Calculated properties

When CdGe2Br6 in C2/m is calculated with Hartree-Fock, the median energy of the optical transitions is 12.28 eV. When rhombohedral P₈Te₉ in R3̄m, rhombohedral is calculated with EV93, the density of states within about 0.4 eV of the Fermi level is 0.262 states/eV per atom. We ran vdW-DF-cx on trigonal Al₃Cu₂ in P3̄m1, trigonal (+0.8% uniaxial strain parallel to [11̄00]) and found that its density of states within about 0.2 eV of the Fermi level is 0.287 states/eV per atom, its energy relative to the unstrained cell is 0.328 meV/atom and its uniaxial stress, positive in tension is 0.813 GPa. We ran PET-OMAD-S (machine-learned potential) on Sn7Ge5 in Cm (remark: without LO-TO splitting) and found that its highest zone-center phonon is 178 cm-1. When monoclinic Cl₄H₂Si₂ in P2₁/c, monoclinic is calculated with rVV10 (remark: doubtful), the electron effective mass is 1.77 m_e. We ran r²SCAN on Co2AlGa2 in P-3m1 (on the lattice of Co2AlSi2) and found that its density of states within about 0.2 eV of the Fermi level is 0.688 states/eV per atom, its shear modulus (Hill average) is 100.9 GPa, its Young's modulus (Hill average) is 265.2 GPa, its elastic constant C11 is 364.6 GPa, its elastic constant C12 is 171.7 GPa and its elastic constant C13 is 129.6 GPa. We ran PET-MAD-S 1.6+D3(BJ) (machine-learned potential) on cubic KN₂P in Fd3̄m, cubic and found that its shear modulus (Hill average) is 114.9 GPa, its Young's modulus (Hill average) is 285.6 GPa, its elastic constant C11 is 267.8 GPa, its elastic constant C12 is 143.9 GPa, its elastic constant C44 is 173.6 GPa and its Poisson's ratio (Hill average) is 0.243. When tetragonal AlGaNi₁₂Ta₂ in I4/mmm, tetragonal is calculated with PBEsol+DMFT, the largest lasting moment of a d shell in the paramagnet is 0.050 μB, the largest instantaneous moment of a d shell is 1.029 μB and the mass enhancement of the quasiparticles is 1.240. When monoclinic BaNb₄O₁₂Sr in P2/m, monoclinic ((100) plane strained biaxially by +2.4%) is calculated with r²SCAN (remark: doubtful), the hole mass (harmonic mean over directions) is 1.779 m_e and the energy relative to the unstrained cell is 8.313 meV/atom. When cubic FeS₄Ti₂ in Fd3̄m, cubic (at 4 GPa) is calculated with optB88-vdW, the volume is 17.5 Å³/atom. When tetragonal BSb in P4₂/mnm, tetragonal (applied [110]–[001] shear of +2.4%) is calculated with HSE06, the theoretical band gap is 1.10 eV. We ran MACE-MPA-0 (machine-learned potential) on tetragonal Ga₃NbTa₄ in I4/mmm, tetragonal and found that its volume is 16.9 Å³/atom. We ran PBEsol on monoclinic HfSi₈Zr₃ in Cm, monoclinic (ordered Imm2 structure) and found that its density of states within about 0.4 eV of the Fermi level is 0.263 states/eV per atom and its energy relative to the Cm order is -0.033 meV/atom. When NaLiWO4 in I-4 is calculated with PET-OMat-S (machine-learned potential), the volume is 17.0 Å³/atom. We ran PBEsol on tetragonal GeSe₂ in P4₁2₁2, tetragonal and found that its theoretical smallest direct gap is 1.352 eV. In the lab, GeSe2 (P21/c) shows a band gap of 2.5 eV (crystalline). We ran revTPSS on monoclinic O₉Pb₃SnTi₂ in Cm, monoclinic (remark: doubtful) and found that its electron effective mass is 1.36 m_e. When orthorhombic Co₂Cu₃Pd₂ in Imm2, orthorhombic (+1% uniaxial strain parallel to [100]) is calculated with r²SCAN, the volume is 12.6 Å³/atom. We ran rVV10 on rhombohedral CH₆BF₄N₃ in R3m, rhombohedral (at 4 GPa) and found that its hole mass (harmonic mean over directions) is 2.731 m_e. We ran r2SCAN+rVV10+SOC on Bi3S4 in R-3m (+1.6% biaxial strain in the (0001) plane) and found that its density of states within about 0.2 eV of the Fermi level is 0.334 states/eV per atom. When orthorhombic Cu₂InLi₆ in Immm, orthorhombic (in the unit cell of Cu₂Au₆In) is calculated with r²SCAN, the mean distance to the nearest neighbour is 2.723 Å and the mean distance from the Li site to its 12 nearest neighbours is 2.896 Å. When NaPbSeF in P4/nmm is calculated with PBEsol (remark: doubtful), the electron effective mass is 0.36 m_e. We ran r²SCAN on Hf2NbAl in Cmcm (-2% uniaxial strain along [001]) and found that its lattice constant a is 6.417 Å, its lattice constant b is 9.962 Å, its lattice constant c is 4.791 Å, its density is 10.34 g/cm³, its mean distance to the nearest neighbour is 2.897 Å and its shortest distance from Hf to its first shell of neighbours is 2.883 Å. We ran BLYP on rhombohedral Ni₃SSeTl₂ in R3m, rhombohedral and found that its density of states within about 0.2 eV of the Fermi level is 0.700 states/eV per atom. When rhombohedral Co₃CuMoTa in R3m, rhombohedral is calculated with r2SCAN+rVV10, the volume is 12.7 Å³/atom.